Calculated properties

Within EAM (force field), AgCuAl₃ (I4mm, #107) is found to have a cell volume per atom of 16 Å³/atom.

Within HISS, a free-standing 2D crystal of VSn₃SSe₇ (Pm, #6) (1-layer-thick film) is found to have a maximum local spin moment of 1.515 Bohr magnetons.

Zr₂CoZn (P4/mmm, #123) was studied in DFT-PBEsol, where its DOS near EF (about ±0.4 eV) equals 0.766 states/eV per atom and its maximum local spin moment equals 0.902 Bohr magnetons.

KZrTe₂ (R3m, #160) was studied in MACE-MPA-0 (machine-learned potential), where its E_f equals -1.0 eV atom⁻¹.

La₈GeP₃Te₄ (R-3m, #166) was studied in DFT (r2SCAN), where its DOS near EF (about ±0.4 eV) equals 0.367 states/eV per atom.

Within MACE-MPA-0 (machine-learned potential), a neutral tin antisite on the rhodium site (Sn_Rh) (10-fold site) in HfRhSn (P-62c, #190) (36-atom supercell, referenced to the pure elements) is found to have an energy of formation of 2.4 eV.

The (010) face of FrPbBi (Imm2, #44) (10.8 Å thick) was studied in MS1, where its electron affinity χ equals 2.8 eV.

Co21Ga2B6 (Fm-3m) was studied in DFT-PBEsol, where its unit-cell parameter a equals 10.32 Å.

Sb substituting for W in WP2 (C2/m) (1 in 12) was studied in optB88-vdW (remark: doubtful: it includes the strain energy of another functional's geometry), where its substitutional energy equals 4.3 eV.

Within hybrid DFT (HSE06), Hf substituting for W in WRh3 (P63/mmc) (1 in 6) (remark: doubtful: the average over energy may be far from the value at the Fermi level itself, and can even change the other way) is found to have a DOS near EF (about ±0.4 eV) of 0.515 states/eV per atom.

SrLa₅In₆ (Immm, #71) was studied in hybrid DFT (HSE06) (remark: doubtful: it includes the strain energy of another functional's geometry), where its E_f equals -0.6 eV atom⁻¹.

The (010) surface of Sr2IrAuIn4 (Amm2) (4.5 Å film) was studied in DFT-PBEsol, where its surface formation energy equals 0.9 J/m2.

Within DFT-PBEsol, a neutral scandium vacancy (V_Sc) in a sheet of ScInS₃ (simulation box of 20 atoms) (remark: doubtful: the cell, or its vacuum, may be too small for this result) is found to have an electron affinity χ of 5.8 eV.

The (100) face of Au₃SbBi₂ (Cmcm, #63) (20.4 Å thick) was studied in DFT (r2SCAN), where its surface formation energy equals 0.6 J/m2.

Mo₃WSi₄Ge₄ (Immm, #71) was studied in DFT-PBEsol, where its DOS near EF (about ±0.4 eV) equals 0.185 states/eV per atom and its mixing enthalpy with respect to Cmmm MoSiGe and Cmmm WSiGe equals 0.344 meV atom⁻¹.

Within rev-vdW-DF2, neutral interstitial lithium (Liᵢ) in ordered Hf₀.₂₅Zr₀.₇₅Se₂ (R-3m, #166) (24-atom supercell, referenced to the pure elements) (remark: doubtful: it includes the strain energy of another functional's geometry) is found to have an energy of formation of -1.7 eV.